Simulation summary

CaLuC4 (C2/m) by r2SCAN, from the optical spectrum => plasma frequency of the conduction electrons 4.02 eV
orthorhombic SrBi2 (Cmcm, No. 63) by r2SCAN, from the optical spectrum => plasma frequency of the conduction electrons 4.52 eV
InNbS2 (P-6m2) by r2SCAN+rVV10, from the optical spectrum => plasma frequency of the conduction electrons 2.90 eV
cubic YMgPt2 (Fm-3m, No. 225) by r2SCAN, from the optical spectrum => plasma frequency of the conduction electrons 6.94 eV
tetragonal Na2TaWO6 (P4/mmm, No. 123) by r2SCAN+rVV10, from the optical spectrum => plasma frequency of the conduction electrons 3.93 eV
tetragonal AcTe3S (P4/nmm, No. 129), wavelength: 633, thickness: 10 by r2SCAN, from the optical spectrum => plasma frequency of the conduction electrons 6.53 eV
tetragonal SrZn2Ge2 (I4/mmm, No. 139) by r2SCAN, from the optical spectrum => plasma frequency of the conduction electrons 3.68 eV
L12 PtCu3 by r2SCAN+rVV10, from the optical spectrum => plasma frequency of the conduction electrons 6.84 eV
PtGaAl (F-43m), wavelength: 633, thickness: 10 by r2SCAN, from the optical spectrum => plasma frequency of the conduction electrons 8.34 eV
rhombohedral Hf2TiC2Cl2 (R-3m, No. 166) by r2SCAN+rVV10, from the optical spectrum => plasma frequency of the conduction electrons 3.35 eV
orthorhombic YSe2S (Cmcm, No. 63) by r2SCAN, from the optical spectrum => plasma frequency of the conduction electrons 7.11 eV
trigonal Li2CaC6P (P3m1, No. 156) by r2SCAN+rVV10, from the optical spectrum => plasma frequency of the conduction electrons 4.08 eV
TcIr2 (Cmcm), wavelength: 633, thickness: 10 by r2SCAN, from the optical spectrum => plasma frequency of the conduction electrons 6.27 eV
cubic LuPd2Sn (Fm-3m, No. 225) by r2SCAN, from the optical spectrum => plasma frequency of the conduction electrons 4.89 eV
cubic LiMg2Pd (Fm-3m, No. 225) by r2SCAN, from the optical spectrum => plasma frequency of the conduction electrons 7.28 eV
CaIn2Sn (P4/mmm), wavelength: 499, thickness: 10 by r2SCAN, from the optical spectrum => plasma frequency of the conduction electrons 7.77 eV
michenerite (BiPdTe) by r2SCAN, from the optical spectrum => plasma frequency of the conduction electrons 3.44 eV
monoclinic CuIr2Te4 (P2/m, No. 10) by r2SCAN, from the optical spectrum => plasma frequency of the conduction electrons 3.43 eV
orthorhombic BaMg4Si2 (Cmmm, No. 65) by r2SCAN+rVV10, from the optical spectrum => plasma frequency of the conduction electrons 4.01 eV
YHF (R-3m) by r2SCAN+rVV10, from the optical spectrum => plasma frequency of the conduction electrons 1.88 eV
tetragonal CaIn2Te (P4/mmm, No. 123) by r2SCAN+rVV10, from the optical spectrum => plasma frequency of the conduction electrons 5.03 eV
Ac2BiSbO2 (P-4m2) by r2SCAN+rVV10, from the optical spectrum => plasma frequency of the conduction electrons 4.41 eV
tetragonal Ti2NbAu (P4_2/mmc, No. 131), wavelength: 633, thickness: 10 by r2SCAN, from the optical spectrum => plasma frequency of the conduction electrons 3.27 eV
hexagonal CaGaC3 (P6/mmm, No. 191) by r2SCAN, from the optical spectrum => plasma frequency of the conduction electrons 3.89 eV